Formula  Space group  Functional  Volume [Å³/atom]
C₂H₆O₆P₂Pu  P2₁/c, #14  r2SCAN+rVV10  11.6